Calculated properties

Compound, Symmetry, System, Theory, Remark, Result
amorphous InGaZnO4 of low density (4.75 g/cm³), -, "13 O atoms (those within 4 Å of the defect) at an O vacancy holding one H (charge -1; as H on metal; the missing O was bonded to 1 In, 1 Ga and 1 Zn; nearest metals Zn at 1.6 Å, Ga at 2.0 Å, In at 2.5 Å, Ga at 3.2 Å and Zn at 3.7 Å)", DFT-r2SCAN, "not checked against measurements; a learned potential made the glass; metals trap two of the electrons, and in HSE06 such forms are almost never as stable as charge +1; without the cell's charged background, about 0.2 eV higher per unit of positive charge", average initial-state O 1s core-level binding energy shift relative to the same atoms in the defect-free structure -0.39 eV
reaction Ir(acac)(CO)2(g) + 6 Al(CH3)2Cl(g) → IrAl3(s) + AlH2(acac)(g) + 2 AlCl3(g) + 6 C2H2(g) + 2 CO(g) + 11 H2(g), -, acac: acetylacetonate, RPBE//rev-vdW-DF2, "this method missed its lab check, putting depositions too far uphill", ZPE-uncorrected reaction energy (electronic energies only) 17.58 eV; reaction free energy at 200 °C with each gas at 1 bar 7.12 eV; reaction free energy at 300 °C with each gas at 1 bar 5.45 eV; reaction free energy at 400 °C with each gas at 1 bar 3.76 eV
4H-carborundum, P63mc, "antisite silicon on the carbon sublattice, most stable configuration of each charge state", DFT-r2SCAN, not checked against measurements, "lowest principal value of the force dipole tensor at defect charge q = +1, Fermi level at the top of the valence band (positive when it dilates the crystal) 16.5 eV; intermediate principal value of the elastic dipole tensor (positive = expansive) for charge state +1, Fermi level at the VBM 22.0 eV; maximum eigenvalue of the elastic dipole tensor Pij for q = +1 and EF = E_VBM (positive = expansive) 25.2 eV"
the gas-phase dissociation 2-C5F8⁺ → C2F5 + CF3CC⁺ (rearranged), -, parent molecule: octafluoro-2-pentyne, ωB97M-V//ωB97X-D3(BJ), not checked against measurements, 0 K dissociation energy 3.47 eV
gaseous Ni(CO)2(CNMe)⁺, -, "doublet, cation of: dicarbonyl(methyl isocyanide)nickel", ωB97X-D3(BJ), -, Hirshfeld partial charge on nickel 0.24 e; lowest net charge of one carbonyl ligand from Hirshfeld population analysis 0.19 e; most positive stockholder (Hirshfeld) charge on a single carbon monoxide ligand 0.21 e; Hirshfeld charge on the methyl isocyanide ligand 0.35 e; Hirshfeld ρs(Ni) 0.91; minimum Hirshfeld spin population on a single CO ligand 0.02
C at the Σ17 (410)[001] symmetric tilt grain boundary in fcc Cu, -, "interstitial solute, areal density 3.79 nm⁻²", LAK + Landauer transport, the same calculation in r2SCAN missed its lab check on pure metals' clean boundaries; may not be converged, "solute-induced increase in specific grain boundary resistance 0.431 fΩ m²; RA 0.564 fΩ m²; average reflection probability R 39.0 %; area-normalised Landauer conductance, G/A 0.6909 ×10¹⁵ S/m²"
"stack of MoSe2, WSe2 and WSe2 (bottom to top) in AbA BaB CbC stacking", -, "sites labeled bottom to top, uppercase for anions and lowercase for cations, strained to the same lattice parameter", r2SCAN+rVV10, not checked against measurements, van der Waals gap between the facing atomic planes of layers 1 and 2 from the bottom 3.262 Å; van der Waals gap between the facing atomic planes of layers 2 and 3 from the bottom 3.282 Å
amorphous In-Zn oxide (In:Zn = 1:3), -, "O atom (bonded to 2 In and 2 Zn; 2.43 Å from the defect) at interstitial H (charge -1; as a hydroxyl; nearest metals Zn at 2.2 Å, Zn at 2.3 Å, In at 2.5 Å, In at 2.6 Å and In at 2.6 Å)", DFT-r2SCAN, "such values missed their lab check; a learned potential made the glass; it may ionize in a larger cell; metals trap two of the electrons, and in HSE06 such forms are almost never as stable as charge +1; includes a lasting rearrangement of the glass", ¹⁷O quadrupole coupling C_Q (eQV_zz/h) 1.83 MHz; EFG asymmetry parameter η 0.17